formula; functional; remark; result
substitutional H on an O site (H_O) in low-density amorphous InGaZnO4 (4.75 g/cm³); HSE06 (relaxed in HSE06); "a learned potential made the glass; not checked against measurements; leaves out levels buried in the valence band; some of its traps are shallow in r2SCAN, and may ionise in a larger cell"; scatter (standard deviation) over sites of the occupied Kohn-Sham defect level, q = -1 0.37 eV
hydrogen interstitial defect in a-In-Zn-O, In/Zn = 1/1; r²SCAN; "a learned potential made the glass; not checked against measurements; leaves out levels buried in the valence band; some of its traps are shallow in r2SCAN, and may ionise in a larger cell"; standard deviation over sites of the filled Kohn-Sham defect level (charge -1, as a hydroxyl beside two trapped electrons) 0.27 eV
H at an O vacancy site in amorphous Ga Zn oxide with Ga and Zn in the atomic ratio 2:1; r²SCAN; "a learned potential made the glass; not checked against measurements; leaves out levels buried in the valence band; some of its traps are shallow in r2SCAN, and may ionise in a larger cell"; scatter (standard deviation) over sites of the occupied Kohn-Sham defect level, q = -1 0.32 eV
V_OH defect (one H inside an O vacancy) in a-In-Ga-Zn-O with In:Ga:Zn = 2:1:1; HSE; "a learned potential made the glass; not checked against measurements; leaves out levels buried in the valence band; some of its traps are shallow in r2SCAN, and may ionise in a larger cell"; scatter (standard deviation) over sites of the occupied Kohn-Sham defect level, q = -1 0.37 eV
V_OH defect (one H inside an O vacancy) in a-In-Ga-Zn-O with In:Ga:Zn = 5:1:3; HSE; "a learned potential made the glass; not checked against measurements; leaves out levels buried in the valence band; some of its traps are shallow in r2SCAN, and may ionise in a larger cell"; scatter (standard deviation) over sites of the occupied Kohn-Sham defect level, q = -1 0.25 eV